Calculated properties

We ran rigid-ion Morse (force field) on NiO3Zr (R-3) and found that its volume per atom is 11.7 Å3/atom.
When Ca4O3 (P-43m) is calculated with GGA-PBEsol, the computed Eg is 0.64 eV.
We ran HISS+SOC on VAg3Cu2 (P4/mmm) (remark: not the ground state; doubtful) and found that its volume per atom is 15.3 Å3/atom.
We ran r²SCAN on Ba2O6YZr (C2/m) and found that its lattice constant a is 10.52 Å, its unit cell dimension b is 6.069 Å, its lattice parameter c is 6.109 Å, its D_calc is 5.753 g/cc, its mean nearest-neighbor separation is 2.238 Å and its angle between the a and c axes of the conventional cell is 125.4 degrees.
We ran r²SCAN on PtSb2Zr6 (P-62m) (+1.2% isotropic strain within the (11-20) plane) and found that its lowest optical phonon frequency at Γ (imaginary shown as negative) is 93.61 cm^-1.
We ran GGA-PBEsol on MgHg3O4 (P-43m) and found that its volume per atom is 15.9 Å3/atom.
We ran r²SCAN on NbWMo2Si8 (P4/mmm) and found that its phonon resistivity ρph perpendicular to c at T = 300 K is 18.02 μΩ cm, its phonon-limited electrical resistivity ρc at 300 K is 48.31 μΩ cm, its λep is 0.210 and its electronic mean free path at T = 300 K is 16.40 nm.
We ran HSE on β-cristobalite silicon dioxide (I-42d) (+1.6% biaxial strain in (001), no Poisson relaxation) and found that its mean nearest-neighbor separation is 1.610 Å, its smallest first-neighbour distance of silicon is 1.610 Å and its maximum first-shell Si–neighbour separation r_max is 1.610 Å.